First-principles data

With vdW-DF2, we obtain for HfSTe (space group C2/m) a formation energy of -1.27 eV/atom. With PBEsol+DMFT, we obtain for iron cobalt boride (FeCo3B2) (space group Fmm2) a largest lasting moment of a d shell in the paramagnet of 1.456 μB, a largest instantaneous moment of a d shell of 2.156 μB and a mass enhancement of the quasiparticles of 2.228.